Simulation summary

formula & symmetry & functional & colour CIELAB (L*) & colour CIELAB (a*) & colour CIELAB (b*) & colour CIELAB (C*) \\
\hline
Ni$_3$Zn$_2$Al & P$\bar{3}$m1 & r2SCAN & 78 & -2 & 12 & 13 \\
Ru$_2$NbSn & I4/mmm & r2SCAN & 79 & 0.00 & -4 & 4 \\
W2RhIr2B5 & Imm2 & r2SCAN & 77 & 1 & 0.00 & 1 \\
Au$_4$SnSb & C2/m & r2SCAN & 91 & 0.00 & 4 & 4 \\
BaCoRuAs$_2$ & I$\bar{4}$m2 & r2SCAN & 71 & 2 & 6 & 7 \\
Sr$_2$Rh$_2$Ga$_3$ & C2/m & r2SCAN & 73 & 1 & 2 & 2 \\
TiAgAl & Cmcm & r2SCAN & 80 & -2 & 2 & 2 \\
Y$_2$Cu$_4$Zn$_5$ & Immm & r2SCAN & 85 & -2 & 14 & 14 \\